compound & space group & theory & result \\
\hline
Ba$_{2}$Sr$_{3}$CaMg$_{2}$Si$_{4}$O$_{16}$ & Pm, no. 6 & r²SCAN & ⟨q$_{Bader}$⟩(Ba) 1.62 e; ⟨q$_{Bader}$⟩(Sr) 1.62 e; ⟨q$_{Bader}$⟩(Ca) 1.64 e; ⟨q$_{Bader}$⟩(Mg) 1.77 e; ⟨q$_{Bader}$⟩(Si) 3.30 e; ⟨q$_{Bader}$⟩(O) -1.65 e \\
Ag$_{2}$TiF$_{6}$ & P4$_{2}$/mnm, no. 136 & r²SCAN & ⟨q$_{Bader}$⟩(Ag) 0.85 e; ⟨q$_{Bader}$⟩(Ti) 2.53 e; ⟨q$_{Bader}$⟩(F) -0.70 e \\
BaAgSb & P$\bar{6}$m2, no. 187 & r2SCAN+rVV10 & ⟨q$_{Bader}$⟩(Ba) 1.33 e; ⟨q$_{Bader}$⟩(Ag) -0.38 e; ⟨q$_{Bader}$⟩(Sb) -0.95 e \\
HoIrSi$_{3}$ & I4mm, no. 107 & r²SCAN & ⟨q$_{Bader}$⟩(Ho) 1.70 e; ⟨q$_{Bader}$⟩(Ir) -2.76 e; ⟨q$_{Bader}$⟩(Si) 0.35 e \\
TlFeI3 & Pnma & r2SCAN+U+rVV10 & ⟨q$_{Bader}$⟩(Tl) 0.62 e; ⟨q$_{Bader}$⟩(Fe) 1.07 e; ⟨q$_{Bader}$⟩(I) -0.56 e \\
CsTlZnCl$_{4}$ & P2$_{1}$/m, no. 11 & r2SCAN+rVV10 & ⟨q$_{Bader}$⟩(Cs) 0.88 e; ⟨q$_{Bader}$⟩(Tl) 0.76 e; ⟨q$_{Bader}$⟩(Zn) 1.14 e; ⟨q$_{Bader}$⟩(Cl) -0.70 e \\
HgWCl6 & C2/m & r2SCAN+U+rVV10 & ⟨q$_{Bader}$⟩(Hg) 0.83 e; ⟨q$_{Bader}$⟩(W) 2.15 e; ⟨q$_{Bader}$⟩(Cl) -0.50 e \\
rock-salt BaSe & - & r2SCAN+rVV10 & ⟨q$_{Bader}$⟩(Ba) 1.44 e; ⟨q$_{Bader}$⟩(Se) -1.44 e \\
KLuGeSe$_{3}$ & P2$_{1}$/m, no. 11 & r2SCAN+rVV10 & ⟨q$_{Bader}$⟩(K) 0.82 e; ⟨q$_{Bader}$⟩(Lu) 1.91 e; ⟨q$_{Bader}$⟩(Ge) 0.56 e; ⟨q$_{Bader}$⟩(Se) -1.10 e \\
WMnIr$_{2}$ & P4/mmm, no. 123 & r²SCAN & ⟨q$_{Bader}$⟩(W) 1.00 e; ⟨q$_{Bader}$⟩(Mn) 0.70 e; ⟨q$_{Bader}$⟩(Ir) -0.85 e \\
CaRhIr$_{2}$Ga$_{4}$ & R$\bar{3}$m, no. 166 & r²SCAN & ⟨q$_{Bader}$⟩(Ca) 1.41 e; ⟨q$_{Bader}$⟩(Rh) -0.54 e; ⟨q$_{Bader}$⟩(Ir) -1.31 e; ⟨q$_{Bader}$⟩(Ga) 0.44 e \\
TiV$_{4}$Mn & C2/m, no. 12 & r²SCAN & ⟨q$_{Bader}$⟩(Ti) 0.93 e; ⟨q$_{Bader}$⟩(V) 0.01 e; ⟨q$_{Bader}$⟩(Mn) -0.98 e \\
ScZr$_{2}$B$_{6}$ & P6/mmm, no. 191 & r²SCAN & ⟨q$_{Bader}$⟩(Sc) 1.58 e; ⟨q$_{Bader}$⟩(Zr) 1.66 e; ⟨q$_{Bader}$⟩(B) -0.82 e \\
AgPd$_{2}$Te$_{4}$ & P2/m, no. 10 & r2SCAN+rVV10 & ⟨q$_{Bader}$⟩(Ag) 0.21 e; ⟨q$_{Bader}$⟩(Pd) -0.15 e; ⟨q$_{Bader}$⟩(Te) 0.02 e \\
Ti$_{2}$BiSb & Pbcm, no. 57 & r²SCAN & ⟨q$_{Bader}$⟩(Ti) 1.22 e; ⟨q$_{Bader}$⟩(Bi) -1.10 e; ⟨q$_{Bader}$⟩(Sb) -1.34 e \\
ordered Cu$_{4}$Te$_{0.5}$S$_{2.5}$ & F$\bar{4}$3m, no. 216 & r²SCAN & ⟨q$_{Bader}$⟩(Cu) 0.56 e; ⟨q$_{Bader}$⟩(Te) -0.33 e; ⟨q$_{Bader}$⟩(S) -0.82 e \\
BaCa$_{2}$Ag$_{4}$ & Immm, no. 71 & r²SCAN & ⟨q$_{Bader}$⟩(Ba) 1.25 e; ⟨q$_{Bader}$⟩(Ca) 1.36 e; ⟨q$_{Bader}$⟩(Ag) -0.99 e \\
Cu$_{2}$MnTe$_{4}$ & Imma, no. 74 & r²SCAN & ⟨q$_{Bader}$⟩(Cu) 0.25 e; ⟨q$_{Bader}$⟩(Mn) 0.88 e; ⟨q$_{Bader}$⟩(Te) -0.34 e \\
squaric acid (C$_{4}$H$_{2}$O$_{4}$) & - & r2SCAN+rVV10 & ⟨q$_{Bader}$⟩(C) 0.90 e; ⟨q$_{Bader}$⟩(H) 0.66 e; ⟨q$_{Bader}$⟩(O) -1.23 e \\
CaBiInCl6 & P-31c & r2SCAN+rVV10 & ⟨q$_{Bader}$⟩(Ca) 1.60 e; ⟨q$_{Bader}$⟩(Bi) 1.76 e; ⟨q$_{Bader}$⟩(In) 0.85 e; ⟨q$_{Bader}$⟩(Cl) -0.70 e \\
Co$_{5}$Ru & Cm, no. 8 & r²SCAN & ⟨q$_{Bader}$⟩(Co) 0.06 e; ⟨q$_{Bader}$⟩(Ru) -0.29 e \\
C$_{20}$H$_{8}$Cl$_{2}$N$_{4}$O$_{4}$ & P2$_{1}$/c, no. 14 & r2SCAN+rVV10 & ⟨q$_{Bader}$⟩(C) 0.46 e; ⟨q$_{Bader}$⟩(H) 0.13 e; ⟨q$_{Bader}$⟩(O) -1.19 e; ⟨q$_{Bader}$⟩(N) -1.28 e; ⟨q$_{Bader}$⟩(Cl) -0.23 e \\
Ca3Ni2V3O12 & I-42d & r2SCAN+U & ⟨q$_{Bader}$⟩(Ca) 1.62 e; ⟨q$_{Bader}$⟩(Ni) 1.37 e; ⟨q$_{Bader}$⟩(V) 2.21 e; ⟨q$_{Bader}$⟩(O) -1.19 e \\
Hf$_{3}$SiO$_{8}$ & P$\bar{4}$3m, no. 215 & r²SCAN & ⟨q$_{Bader}$⟩(Hf) 2.75 e; ⟨q$_{Bader}$⟩(Si) 3.31 e; ⟨q$_{Bader}$⟩(O) -1.45 e \\
Bi(IO$_{3}$)$_{3}$ & P2$_{1}$/c, no. 14 & r²SCAN & ⟨q$_{Bader}$⟩(Bi) 2.15 e; ⟨q$_{Bader}$⟩(I) 2.71 e; ⟨q$_{Bader}$⟩(O) -1.14 e \\
V$_{3}$Fe$_{5}$ & Im$\bar{3}$m, no. 229 & r²SCAN & ⟨q$_{Bader}$⟩(V) 0.82 e; ⟨q$_{Bader}$⟩(Fe) -0.49 e \\
Y$_{2}$MnAlC & P4/mmm, no. 123 & r²SCAN & ⟨q$_{Bader}$⟩(Y) 1.59 e; ⟨q$_{Bader}$⟩(Mn) 0.31 e; ⟨q$_{Bader}$⟩(Al) -1.49 e; ⟨q$_{Bader}$⟩(C) -2.02 e \\
C$_{16}$H$_{10}$O$_{5}$ & Pc, no. 7 & r2SCAN+rVV10 & ⟨q$_{Bader}$⟩(C) 0.30 e; ⟨q$_{Bader}$⟩(H) 0.09 e; ⟨q$_{Bader}$⟩(O) -1.16 e \\
CrPd$_{12}$Al$_{3}$ & P4/mmm, no. 123 & r²SCAN & ⟨q$_{Bader}$⟩(Cr) 1.03 e; ⟨q$_{Bader}$⟩(Pd) -0.52 e; ⟨q$_{Bader}$⟩(Al) 1.74 e \\
Na$_{3}$Mn$_{2}$SbO$_{6}$ & C2/m, no. 12 & r2SCAN+U & ⟨q$_{Bader}$⟩(Na) 0.87 e; ⟨q$_{Bader}$⟩(Mn) 1.49 e; ⟨q$_{Bader}$⟩(Sb) 2.95 e; ⟨q$_{Bader}$⟩(O) -1.42 e \\
KLi$_{2}$PSe$_{4}$ & I$\bar{4}$2m, no. 121 & r2SCAN+rVV10 & ⟨q$_{Bader}$⟩(K) 0.80 e; ⟨q$_{Bader}$⟩(Li) 0.89 e; ⟨q$_{Bader}$⟩(P) 0.57 e; ⟨q$_{Bader}$⟩(Se) -0.79 e \\
YbPt2Si2 & I4/mmm & r²SCAN & ⟨q$_{Bader}$⟩(Yb) 1.52 e; ⟨q$_{Bader}$⟩(Pt) -1.34 e; ⟨q$_{Bader}$⟩(Si) 0.57 e \\